Simulation summary

With r2SCAN meta-GGA, we obtain for Eu(OH)Br2 (P21/m) (remark: the magnetic order is undecided) a maximum local magnetic moment of 6.14 μ_B, a Js of 0.64 T, an abs(P(EF)) of 99 % and a min(E_non-FM) − EFM of 1 meV per magnetic atom.

Calculations on Ba₂TiReO₆ (P2₁/m, no. 11) with r2SCAN+U yield a maximum local magnetic moment of 1.25 μ_B, a Js of 0.08 T and an abs(P(EF)) of 11 %.

With r2SCAN+U, we obtain for LiCrVO₃ (C2/m, no. 12) a maximum local magnetic moment of 2.40 μ_B, a Js of 0.00 T and a min(E_non-FM) − EFM of -170.9 meV per magnetic atom.

With r2SCAN+U, we obtain for AlCrO₃ (R3̄, no. 148) a maximum local magnetic moment of 2.41 μ_B, a Js of 0.00 T and a min(E_non-FM) − EFM of -75.8 meV per magnetic atom.

Calculations on NiMo₂O₇ (R3̄, no. 148) with r2SCAN+U (remark: the magnetic order is undecided) yield a maximum local magnetic moment of 1.71 μ_B, a Js of 0.13 T and a min(E_non-FM) − EFM of -0.1 meV per magnetic atom.

With r2SCAN meta-GGA, we obtain for SrCuCrF₇ (C2/c, no. 15) (remark: the magnetic order is undecided) a maximum local magnetic moment of 2.36 μ_B, a Js of 0.00 T and a min(E_non-FM) − EFM of -11.9 meV per magnetic atom.

Calculations on Mn2Co3NiGe2 (Pn-3m) with r2SCAN meta-GGA yield a maximum local magnetic moment of 3.41 μ_B, a Js of 1.36 T, an abs(P(EF)) of 100 % and a min(E_non-FM) − EFM of 172 meV per magnetic atom.

Calculations on BaRu₂O₅F₂ (C2, no. 5) with r2SCAN meta-GGA yield a maximum local magnetic moment of 1.19 μ_B, a Js of 0.00 T and a min(E_non-FM) − EFM of -252 meV per magnetic atom.

Calculations on LiMnPtSn (F-43m) with r2SCAN meta-GGA yield a maximum local magnetic moment of 4.09 μ_B, a Js of 0.75 T, an abs(P(EF)) of 19 % and a min(E_non-FM) − EFM of 43 meV per magnetic atom.

Calculations on Ni₄FeO₅ (C2/m, no. 12) with r2SCAN+U yield a maximum local magnetic moment of 3.37 μ_B, a Js of 0.00 T and a min(E_non-FM) − EFM of -101 meV per magnetic atom.

Calculations on ScHfFe₃Ga (P3̄m1, no. 164) with r2SCAN meta-GGA yield a maximum local magnetic moment of 2.42 μ_B, a Js of 0.00 T, an abs(P(EF)) of 0.0 % and a min(E_non-FM) − EFM of -33 meV per magnetic atom.

Calculations on Zr2V3Al (P63/mmc) with r2SCAN meta-GGA yield a maximum local magnetic moment of 1.46 μ_B, a Js of 0.10 T, an abs(P(EF)) of 7 % and a min(E_non-FM) − EFM of -9 meV per magnetic atom.

With r2SCAN+rVV10, we obtain for Na₂WReO₆ (P2₁/c, no. 14) a maximum local magnetic moment of 0.89 μ_B, a Js of 0.00 T, an abs(P(EF)) of 0.0 % and a min(E_non-FM) − EFM of -168 meV per magnetic atom.

With r2SCAN+U, we obtain for KLaFe₄O₈ (P3̄1m, no. 162) a maximum local magnetic moment of 3.63 μ_B, a Js of 0.00 T and a min(E_non-FM) − EFM of -306 meV per magnetic atom.

Calculations on Al₃CrO₆ (R32, no. 155) with r2SCAN+U yield a maximum local magnetic moment of 2.40 μ_B, a Js of 0.00 T and a min(E_non-FM) − EFM of -29 meV per magnetic atom.

With r2SCAN meta-GGA, we obtain for LiOsF₆ (R3̄, no. 148) a maximum local magnetic moment of 1.41 μ_B, a Js of 0.00 T and a min(E_non-FM) − EFM of -2 meV per magnetic atom.

With r2SCAN meta-GGA, we obtain for TiMnBe4 (F-43m) a maximum local magnetic moment of 2.42 μ_B, a Js of 0.20 T, an abs(P(EF)) of 100 % and a min(E_non-FM) − EFM of 128.5 meV per magnetic atom.

Calculations on Zr₂AgAl₃ (P6₃/mmc, no. 194) with r2SCAN meta-GGA yield a maximum local magnetic moment of 0.44 μ_B, a Js of 0.15 T, an abs(P(EF)) of 22 % and a min(E_non-FM) − EFM of 11 meV per magnetic atom.

Calculations on NpMgGe (P4/nmm, no. 129) with DFT (PBE) yield a maximum local magnetic moment of 3.93 μ_B, a Js of 0.87 T, an abs(P(EF)) of 93 % and a min(E_non-FM) − EFM of 92 meV per magnetic atom.

Calculations on Co₆Ga₂Se₇S₂ (Cm, no. 8) with r2SCAN meta-GGA yield a maximum local magnetic moment of 2.26 μ_B and a Js of 0.00 T.

With r2SCAN+U, we obtain for BaMn₃O₄ (Pmn2₁, no. 31) a maximum local magnetic moment of 3.98 μ_B, a Js of 0.47 T and a min(E_non-FM) − EFM of -104 meV per magnetic atom.

Calculations on Sc₃WO₆ (Ia3̄, no. 206) with r2SCAN meta-GGA yield a maximum local magnetic moment of 1.37 μ_B, a Js of 0.00 T and a min(E_non-FM) − EFM of -28 meV per magnetic atom.

With r2SCAN+U, we obtain for Li₄V₃O₇ (P1, no. 1) a maximum local magnetic moment of 1.43 μ_B, a Js of 0.10 T and a min(E_non-FM) − EFM of -27 meV per magnetic atom.

Calculations on Sr₂MnOsO₆ (P4/mnc, no. 128) with r2SCAN+rVV10 yield a maximum local magnetic moment of 3.11 μ_B, a Js of 0.00 T, an abs(P(EF)) of 0.0 % and a min(E_non-FM) − EFM of -170.3 meV per magnetic atom.